We ran transition-state theory on rev-vdW-DF2//r2SCAN+rVV10 on the reaction Mo(C6H6)2 → C12H11Mo* + H* (by C-H scission) on amorphous WO3 with 4.1 OH per nm² (a model of tungsten's native oxide) (1.46 nm² cell, gas at 10 Pa) (remark: this method missed its lab check on sticking probabilities; a higher saddle may lie on the way; a lower path may exist; an electron probably moves on adsorption; may be too low, as electrons probably enter the slab's coarsely sampled conduction band; one patch of a glass that a learned potential made; the adsorbed molecule is an ion; the path was followed in a higher electronic state; with estimated vibrations) and found that its log10[k(250 °C)/s⁻¹] for the adsorbed precursor state reacting is -2.8.

When the reaction Ru(PhEt)(Et-chd·H)* + H2 → RuH(PhEt)* + Et-chd·H2 on Cu2O(100) with 5.6 bridging OH per nm² (a model of copper's native oxide), carrying the product of O-H* + Ru(PhEt)(Et-chd) → O-Ru(PhEt)(Et-chd·H)* (1.43 nm² cell, gas at 10 Pa) is calculated with transition-state theory on rev-vdW-DF2//r2SCAN+rVV10 (remark: not checked against measurements; a lower path may exist; a spin crossing wasn't calculated; an unconfirmed saddle; its electronic state is in doubt; the path was followed in a higher electronic state; the saddle may be that of another motion; with estimated vibrations), the log10[k(250 °C)/s⁻¹] for the adsorbed precursor state reacting is 1.3.

We ran transition-state theory on rev-vdW-DF2//r2SCAN+rVV10 on the reaction [CHO2]* + MoCl5 → Cl* + [CHO2]MoCl4* at a full inhibitor layer of HCOOH (bound by HCOOH + OH* → CHO2* + H2O; 4.5 per nm²), less one molecule per cell, on non-crystalline Al<sub>2</sub>O<sub>3</sub> with 7.2 surface OH groups per square nanometer (1.11 nm² surface unit cell, gas-phase pressure of 10 Pa) (remark: not checked against measurements; one patch of a glass that a learned potential made; the slab has a lower form; with estimated vibrations) and found that its log10[k(400 °C)/s⁻¹] for the adsorbed precursor state reacting is 2.1.

When the reaction [C2H3O2]* + MoF6 → F* + [C2H3O2]MoF5* at a full inhibitor layer of acetic acid (bound by AcOH → C2H3O2* + ½ H2; 5.6 per nm²) on bare TiN(100) (1.78 nm² cell, gas at 10 Pa) is calculated with transition-state theory on rev-vdW-DF2//r2SCAN+rVV10 (remark: not checked against measurements; each molecule is taken to wait as the bound ion; from a constrained structure, not a true saddle; its electronic state is in doubt; the adsorbed precursor is ionized, so this holds only at about one per cell; with estimated vibrations), the log10[k(400 °C)/s⁻¹] for the adsorbed precursor state reacting is 4.2.